{"compound": "a-Si3N4 surface bearing 4.3 NH2 groups and 4.3 NH groups per nm²", "system": "reaction [C2H3O2]* + Ru(acac)3 → acac* + [C2H3O2]Ru(acac)2 (Ru(acac)3 = tris(acetylacetonato)ruthenium) at a full inhibitor layer of acetic acid (bound by AcOH + NH2* → C2H3O2* + NH3; 4.3 per nm²), less one molecule per cell,, 1.16 nm² cell", "method": "HSE06-D3(BJ)//r2SCAN+rVV10", "remark": "not checked against measurements; its edge-sharing tetrahedra may be unusually reactive; one patch of a glass that a learned potential made; the slab has a lower form", "transition-state energy relative to the separated reactants [eV]": 2.52, "surface reaction barrier starting from the adsorbed state [eV]": 3.74, "energy of the adsorbed products relative to the separated reactants [eV]": 0.64, "energy of the separated products relative to the separated reactants [eV]": 0.78}
{"compound": "bare W(110)", "system": "reaction Hf(NMe2)4 → C8H23HfN4* + H* (by C-H scission; Hf(NMe2)4 = tetrakis(dimethylamido)hafnium) at a full inhibitor layer of (dimethylamino)trimethylsilane (bound by SiMe3(NMe2) → SiC5H14N* + ½ H2; 2.0 per nm²), less one molecule per cell,, 1.48 nm² cell", "method": "rev-vdW-DF2//r2SCAN+rVV10", "remark": "not checked against measurements; an unconfirmed saddle", "transition-state energy relative to the separated reactants [eV]": -1.47, "surface reaction barrier starting from the adsorbed state [eV]": 0.31, "inhibitor-induced shift in transition-state energy (inhibited minus uninhibited surface, each at its best site) [eV]": 1.57}
{"compound": "organosilicate glass (SiCOH) with one methyl group to three Si (modelled as Si30C10O55H30)", "system": "reaction Si-O + H2 → Si-H + H-O of one molecule with one Si-O bond, at one 1.62 Å bond picked for a low transition state, with the attacked Si bonded to 4 O, and the leaving O to 2 Si at an angle of 122° to the bond", "method": "rev-vdW-DF2 on r2SCAN+rVV10 geometries", "remark": "barely checked against measurements; the glass is a bond-switching model; probably about 0.2 eV too low, to judge by coupled cluster on molecules", "energy of the activated complex relative to the free gas and the bare glass [eV]": 2.08, "barrier height from the molecule's lowest-energy configuration adjacent to the bond [eV]": 2.19}
{"compound": "bare TiN(100)", "system": "reaction MoOF4 → MoOF3* + F* at a full inhibitor layer of aniline (bound by aniline → C6H6N* + ½ H2; 4.5 per nm²), 1.78 nm² cell", "method": "rev-vdW-DF2//r2SCAN+rVV10", "remark": "not checked against measurements; the inhibitors move aside, over an unknown barrier; the top may be a constrained point on the way into the layer", "transition-state energy relative to the separated reactants [eV]": 0.69, "inhibitor-induced shift in transition-state energy (inhibited minus uninhibited surface, each at its best site) [eV]": 3.94}